First-principles data

r²SCAN predicts that Fe8AuAl (P4/mmm) has a calculated band gap of 0.00 eV.

r²SCAN gives the (001) surface of ZrSiS (P4/nmm) a surface energy of 0.36 J/m2.

r²SCAN+rVV10 gives CdCuLiSiSe4 (No. 7) a volume of 23.0 Å³/atom.

HSE06 predicts that K4SiSe2S2 (No. 18) has a calculated least direct gap of 3.53 eV and a calculated band gap with spin-orbit coupling of 3.50 eV.

r²SCAN predicts that BiAlB2O6 (No. 148) has an electronic permittivity by r2SCAN of 3.91.

r²SCAN predicts that Pt4KSi4(110) (No. 97) has a work function of 3.05 eV.

r²SCAN+rVV10 predicts that MgB4 (No. 62) has a calculated band gap of 0.43 eV.

r²SCAN gives ScHo3Pb4O14 (No. 166) a density of 8.96 g/cm³.

r²SCAN predicts that Co2MnSi3(100) (No. 65) has a work function of 4.76 eV.

r²SCAN gives CaBe2Al2N4 (P-3m1) a density of 3.20 g/cm³ and a cohesive energy of 5.31 eV/atom.

band alignment in G0W0 (on r²SCAN's bands) gives Rh2ScYTe2(110) (No. 122) (remark: about 0.3 eV more on a face of like energy) an ionisation energy by G0W0 of 3.83 eV and an electron affinity by G0W0 of 3.05 eV.

r²SCAN gives Ga2Pd5Th (No. 139) a calculated band gap of 0.00 eV.